First-principles data

tetragonal palladium germanide PdGe₂ [No. 140] | r²SCAN | K_0 115 GPa
rhombohedral strontium bismuth selenide SrBi₂Se₄ [No. 166] | r2SCAN+rVV10 | K_0 36 GPa
tetragonal TaRh₅Ga₄ intermetallic [No. 123] | r²SCAN | K_0 224 GPa
orthorhombic Cu₂SiTe₂Se [No. 44] | r2SCAN+rVV10 | K_0 65 GPa
tetragonal Ti₄NbBi₄ intermetallic [No. 87] | r²SCAN | K_0 61 GPa
monoclinic SnCdAg₂TeSe₃ [No. 8] | r2SCAN+rVV10 | K_0 48 GPa
tetragonal copper titanium sulfide Cu₄TiS₄ [No. 121] | r2SCAN+rVV10 | K_0 89 GPa
monoclinic In₃₁MnTe₁₆S₃₂ [No. 8] | r2SCAN+rVV10 | K_0 20 GPa